Calculated properties

Task: estimate the r2SCAN+rVV10 result for FrCsSn2I6 (space group No. 225).
Answer: calculated band gap 0.30 eV

Q: What does HSE give for NaLi3Mg(CO3)3 (space group No. 6)?
A: The average volume per atom is 10.9 A^3/atom.

Q: What does r²SCAN give for MgNi2 (space group No. 194)?
A: The rigidity modulus is 64 GPa and the tensile modulus is 166 GPa.

Task: estimate the r2SCAN+rVV10 result for B2CN2 (space group No. 156).
Answer: total magnetic moment per atom 0.00 μB per atom